DFT (PBE) predicts that KLaSe4 [P4/nbm] has a calculated band gap of 0.79 eV.
PBE0 predicts that delta-AlO(OH) [Pmn2_1, orthorhombic] has a calculated band gap of 8.55 eV.
hybrid DFT (HSE06) predicts that LuWO4 [P-1, triclinic] has a calculated band gap of 1.98 eV.
hybrid DFT (HSE06) gives K2MgHfSe4 [P2/m, monoclinic] a calculated band gap of 1.79 eV.
hybrid DFT (HSE06) predicts that NaCl3 [P2_12_12_1, orthorhombic] has a calculated band gap of 4.09 eV.
r²SCAN+rVV10 gives Tl2Cd3Te4 [P-3m1, trigonal] a calculated band gap of 0.70 eV.
DD-r²SCANH with spin-orbit coupling gives CsAuS [Cmcm, orthorhombic] a calculated band gap of 3.50 eV.
hybrid DFT (HSE06) predicts that InCrSe2 [P63/mmc] has a calculated band gap of 0.00 eV.
DFT (r2SCAN) predicts that LiCrTe2 [I41/amd] has a calculated band gap of 0.00 eV.
hybrid DFT (HSE06) predicts that CuHgSeCl [Pbam, orthorhombic] has a calculated band gap of 1.83 eV.
hybrid DFT (HSE06) predicts that TlCaF5 [P4/mmm] has a calculated band gap of 3.13 eV.
hybrid DFT (HSE06) predicts that LiTlTe [P4/nmm, tetragonal] has a calculated band gap of 1.33 eV.